First-principles data

| formula | symmetry | case | theory | remark | result |
|---|---|---|---|---|---|
| Sb6SSe4Te4 | Cm | free-standing 2D crystal, 1 layer | HSE06@PBE | - | calculated E_gap 1.06 eV |
| MgZn3O4 | P3m1 | Fe substituting for Zn (site 2 of 3), 1 in 12 | PBE+U | doubtful: the moment doesn't fit the electron count, so bands are partly filled on this k-mesh | net spin magnetisation per cell 4.5 μ_B; highest spin moment of any atom 3.944 μ_B |
| TaW | Cmmm | - | RPBE | - | D(E) averaged from about 0.2 eV below to about 0.2 eV above E_F 0.760 states/eV per atom; avg. Fermi velocity v_F 6.236 10⁵ m/s |
| BiSbS3 | C2/m | free-standing 2D crystal, 2 layers | DFT (LDA) | - | CBM depth below vacuum 5.19 eV |
| CdGeN2 | - | film, in (11-20) orientation,, about 8 Å thick (on the ordered crystal's own axes), with Hg for the outermost Cd | DFT-PBE | - | ionization potential 5.36 eV |
| B2 YRh (110) | - | 9.6 Å film | rev-vdW-DF2 | - | work function 3.82 eV |
| ordered Hf0.5Zr0.5C | R-3m | point defect Zr(Hf)^{×}, 28-atom cell | DFT-PBE | - | mean outward displacement of first-shell atoms from the defect site 0.011 Å; greatest distance moved by any host atom 0.011 Å |
| HfS3 | P21/m | sheet, 2 layers | DFT-PBEsol | - | CBM depth below vacuum 4.95 eV |
| AgP2 | P2_1/c | point defect P(i)^{×}, 24-atom cell, P-rich | DFT-PBE | - | defect formation energy 2.46 eV |
| MgGaN (100) | P4/nmm | 4.8 Å film | DFT-PBEsol | - | calculated E_gap 0.00 eV |
| SnSi2Ge3 (100) | I-4m2 | 8.1 Å film, hydrogen-capped | GLLB-SC | - | calculated E_gap 1.40 eV |
| Al2O3 | - | film, in (0001) orientation,, about 9 Å thick | r2SCAN+D3(BJ) | - | ionization potential 7.03 eV |
| Nb2Rh5Cu2Al5 | P4mm | - | SevenNet-0 (machine-learned potential) | - | B_0 170 GPa |
| ordered Ga0.5Al0.5As | Cm | - | DFT-r2SCAN | - | minimum interatomic distance 2.450 Å |
| spinel ZnAl2S4 | - | point defect O(i)^{×}, 28-atom cell | DFT-r2SCAN | - | greatest distance moved by any host atom 0.702 Å |
| TaSe2 | P63/mmc | sheet, 2 layers | DFT (LDA) | - | D(E) averaged from about 0.2 eV below to about 0.2 eV above E_F 0.787 states/eV per atom |